Computed values

Compound  Symmetry  Case  Functional  Result
NdZnGa3  I-4m2, #119  -  DFT (r2SCAN)  density 7.27 g/cm³; energy above competing phases 9 meV/atom; states at Fermi level 0.25 per eV per atom
CaCd2Se2S  Cmc21, #36  -  an optimally tuned hybrid (PBE-based)  tuned share of exact exchange at short range 36.6 %; spread of the Wannier function that it's tuned on 2.52 Å²
SbAs3Se6  P-1, #2  -  vdW-DF-cx  density 5.46 g/cm³; energy above competing phases 36 meV/atom
CdGa4As4S  I-4, #82  -  r²SCAN+rVV10  volume 23.0 Å³/atom
CsCl-type PdIn  -  -  DFT (PBEsol)  resistivity at 300 K of a square wire 8 nm wide 24.0 μΩ cm
Y5Ge2Sb2  Cmce, #64  (100) facet  DFT (r2SCAN)  surface energy 0.73 J/m2
Mn2FeAl4  C2/m, #12  -  DFT (r2SCAN)  net moment 0.00 μB/atom
Ba3Al5  P63/mmc, #194  -  DFT (r2SCAN)  width of the hyperbolic range of photon energy 0.00 eV; chroma C* 2; lightness L* 77; redness a* 2; yellowness b* -2; least plasma energy over polarisations 2.36 eV
Hf3ZnO  Cmcm, #63  -  Ziman's formula (on r²SCAN's electron-phonon coupling, with PBEsol's spin-orbit correction)  rise of the phonon-limited resistivity with temperature at 300 K in r2SCAN, with any correction for spin-orbit coupling 0.360 % per K
Sc2Rh3Au3  Pmmm, #47  -  DFT (r2SCAN)  density 12.76 g/cm³; energy above competing phases -1 meV/atom; cohesive energy 5.04 eV/atom; states at Fermi level 0.84 per eV per atom
MnInSiO5  Pnnm  -  PBEsol+DMFT at 600 K with no U on the anions  photon energy at which an insulator's absorption reaches 5 per μm by DMFT 3.6 eV; absorption coefficient at 633 nm by DMFT 0.0 per μm; reflectance at 633 nm by DMFT 11 %; gap of the paramagnet in DMFT's optics 2.0 eV; solar absorptance of an insulator's 200 nm film by DMFT 12 %
Ca3MoO6  Cmc21, #36  -  DFT (r2SCAN)  density 3.34 g/cm³; energy above competing phases 131 meV/atom; cohesive energy 5.70 eV/atom
Ca4TeSe3  R3m, #160  -  r²SCAN+rVV10  lattice thermal conductivity in its best direction at 300 K by the Boltzmann equation in r2SCAN 2.95 W/(m K)
CaGeSe2  Pm, #6  -  DFT (r2SCAN)  density 4.41 g/cm³; energy above competing phases 39 meV/atom; cohesive energy 4.00 eV/atom
tolovkite (IrSbS)  -  -  a thermal average over PBEsol's bands (fitted to HSE06's, with spin-orbit coupling)  holes' conductivity mass on HSE06's bands 0.462 mₑ
Ag2O3  Fdd2  -  Boltzmann equation in the hybrid HSE06  share of the lattice thermal conductivity that is tunnelling between modes at 300 K by the Boltzmann equation in HSE06 1.47 %; ratio of the best direction's lattice thermal conductivity to the worst's at 300 K by the Boltzmann equation in HSE06 2.58; lattice thermal conductivity in its worst direction at 300 K by the Boltzmann equation in HSE06 16.50 W/(m K); mean width of the phonons, as a share of their frequency, at 300 K by the Boltzmann equation in HSE06 0.47 %; mean lattice thermal conductivity in HSE06 at 300 K 30.2 W/(m K)